Formula; Case; Theory; Remark; Result
bimolecular gas-phase O-transfer step from NiCl2 + N2O to NiOCl2 + N2; -; PBE0-D3(BJ)//ωB97X-D3(BJ); the same calculation in ωB97M-V missed its lab check on transition metals' reaction enthalpies; enthalpy of reaction at 298 K 96.0 kJ mol⁻¹
gas-phase ligand exchange TaCp(CO)4 + Al(CH3)3 → Ta(CH3)(CO)4 + Al(CH3)2Cp; -; ωB97M-V//ωB97X-D3(BJ); not checked against measurements; "enthalpy of reaction at 298 K 230.5 kJ mol⁻¹; Gibbs free energy of reaction at 100 °C and 1 bar 223.5 kJ mol⁻¹; Gibbs free energy of reaction at 200 °C and 1 bar 221.4 kJ mol⁻¹; Gibbs free energy of reaction at 300 °C and 1 bar 219.2 kJ mol⁻¹; Gibbs free energy of reaction at 400 °C and 1 bar 216.9 kJ mol⁻¹"
the gas-phase protolysis Al(CH3)2Cl + HN(CH3)2 → Al(N(CH3)2)(CH3)Cl + CH4; -; r2SCAN-D4//ωB97X-D3(BJ); -; enthalpy of reaction at 298 K -97.7 kJ mol⁻¹
gas-phase protolysis MgCp2 + CH3OH → Mg(CH3O)Cp + CpH; -; CCSD(T)//ωB97X-D3(BJ); -; enthalpy of reaction at 298 K 46.3 kJ mol⁻¹
gas-phase ligand exchange between TiHI3 and AlH3 to form TiH2I2 and AlH2I; -; PW6B95-D3(BJ)//ωB97X-D3(BJ); not checked against measurements; enthalpy of reaction at 298 K 43.3 kJ mol⁻¹
RuO(NH2)F3 + NH3 → RuO(NH2)2F2 + HF (gas-phase protonolysis); -; r2SCAN-D4//ωB97X-D3(BJ); the same calculation in ωB97M-V missed its lab check on transition metals' reaction enthalpies; enthalpy of reaction at 298 K -26.2 kJ mol⁻¹
the gas-phase abstraction Al(CH3)3 + CF3 → Al(CH2)(CH3)2 + CHF3; -; ωB97M-V//ωB97X-D3(BJ); -; "enthalpy of reaction at 298 K -34.5 kJ mol⁻¹; Gibbs free energy of reaction at 100 °C and 1 bar -36.2 kJ mol⁻¹; Gibbs free energy of reaction at 200 °C and 1 bar -37.0 kJ mol⁻¹; Gibbs free energy of reaction at 300 °C and 1 bar -37.9 kJ mol⁻¹; Gibbs free energy of reaction at 400 °C and 1 bar -38.9 kJ mol⁻¹"
SiF4 + CH3CH(CH3)OH → SiF3OCH(CH3)2 + HF (gas-phase protonolysis); -; PW6B95-D3(BJ)//ωB97X-D3(BJ); -; enthalpy of reaction at 298 K 22.7 kJ mol⁻¹
ligand-exchange channel leading from Si(CH3)3(N(CH3)2) + GeH4 to SiH(CH3)2(N(CH3)2) + GeH3CH3 in the gas phase; -; CCSD(T)//ωB97X-D3(BJ); not checked against measurements; enthalpy of reaction at 298 K 17.2 kJ mol⁻¹
gas-phase reaction Ru(chd)(CO)2 + Si(OH)2(OSiH3)2 → RuH(OSi(OH)(OSiH3)2)(chd)(CO)2; "second reactant: a molecular model of a geminal silanol; surface modeled: silica; chd: 1,3-cyclohexadiene"; r2SCAN-D4//ωB97X-D3(BJ); "not checked against measurements; the new group bends back onto the metal, which a surface may not allow"; enthalpy of reaction at 298 K -56.4 kJ mol⁻¹
gas-phase reaction CH3CH2NCH2 → C2H5 + CH2N; -; r2SCAN+rVV10//PBE0-D3(BJ); -; reaction enthalpy at 298 K 274.1 kJ mol⁻¹
gas-phase reaction IrBr3 + H2 → IrHBr2 + HBr; -; CCSD(T)//PBE0-D3(BJ); "not checked against measurements; a ground state's spin is unsure; the program warned about an electronic state"; reaction enthalpy at 298 K -8.0 kJ mol⁻¹
the gas-phase abstraction Ga(C2H5)3 + CF3 → Ga(CH3CH)(C2H5)2 + CHF3; -; PW6B95-D3(BJ)//ωB97X-D3(BJ); -; enthalpy of reaction at 298 K -48.8 kJ mol⁻¹
the gas-phase protolysis RuOF4 + CH3OH → RuO(CH3O)F3 + HF; -; r2SCAN-D4//ωB97X-D3(BJ); the same calculation in ωB97M-V missed its lab check on transition metals' reaction enthalpies; enthalpy of reaction at 298 K -55.4 kJ mol⁻¹
gas-phase reaction between NbCl5 and GeH3 yielding NbCl4 and GeH3Cl by abstraction; -; ωB97M-V//ωB97X-D3(BJ); this method missed its lab check on transition metals' reaction enthalpies; "enthalpy of reaction at 298 K -144.3 kJ mol⁻¹; Gibbs free energy of reaction at 100 °C and 1 bar -151.4 kJ mol⁻¹; Gibbs free energy of reaction at 200 °C and 1 bar -152.9 kJ mol⁻¹; Gibbs free energy of reaction at 300 °C and 1 bar -154.3 kJ mol⁻¹; Gibbs free energy of reaction at 400 °C and 1 bar -155.6 kJ mol⁻¹"
the gas-phase ligand exchange NbF5 + BBr3 → NbBrF4 + BBr2F; -; PW6B95-D3(BJ)//ωB97X-D3(BJ); not checked against measurements; enthalpy of reaction at 298 K -43.6 kJ mol⁻¹
bimolecular oxidative-addition reaction between Mo(C6H6)(CO)2(g) and HI(g) producing MoH(C6H6)I(CO)2(g); -; PW6B95-D3(BJ)//ωB97X-D3(BJ); "the same calculation in ωB97M-V missed its lab check on transition metals' reaction enthalpies; the path may end in a higher isomer of the product"; enthalpy of reaction at 298 K -184.3 kJ mol⁻¹
reaction W(CH3)6(g) + Si2H6(g) → W(SiH3)(CH3)5(g) + SiH3CH3(g); -; PBE0-D3(BJ)//ωB97X-D3(BJ); not checked against measurements; enthalpy of reaction at 298 K -58.1 kJ mol⁻¹
homogeneous gas reaction GeH4 + O → GeH3 + OH (abstraction by O); -; CCSD(T)//ωB97X-D3(BJ); -; enthalpy of reaction at 298 K -64.6 kJ mol⁻¹
BBr2F + HF → BBrF2 + HBr (gas-phase protonolysis); -; CCSD(T)//ωB97X-D3(BJ); -; enthalpy of reaction at 298 K -74.2 kJ mol⁻¹
SiF2(OH)2 + H2O → SiF(OH)3 + HF (gas-phase protonolysis); -; PBE0-D3(BJ)//ωB97X-D3(BJ); -; enthalpy of reaction at 298 K 36.2 kJ mol⁻¹
protolytic cleavage of a ligand from HfI4 by CH3C(O)OH yielding Hf(CH3C(O)O)I3 and HI in the gas phase; -; ωB97M-V//ωB97X-D3(BJ); this method missed its lab check on transition metals' reaction enthalpies; "enthalpy of reaction at 298 K -34.1 kJ mol⁻¹; Gibbs free energy of reaction at 100 °C and 1 bar -32.2 kJ mol⁻¹; Gibbs free energy of reaction at 200 °C and 1 bar -31.5 kJ mol⁻¹; Gibbs free energy of reaction at 300 °C and 1 bar -31.0 kJ mol⁻¹; Gibbs free energy of reaction at 400 °C and 1 bar -30.5 kJ mol⁻¹"
the gas-phase reaction CH2CCHNH2 → CHCCHNH + H2; -; r2SCAN+rVV10//PBE0-D3(BJ); not checked against measurements; reaction enthalpy at 298 K 137.1 kJ mol⁻¹
the gas-phase oxidative addition PtCl2(CO) + Cl2 → PtCl4(CO); -; CCSD(T)//ωB97X-D3(BJ); the same calculation in ωB97M-V missed its lab check on transition metals' reaction enthalpies; enthalpy of reaction at 298 K -53.1 kJ mol⁻¹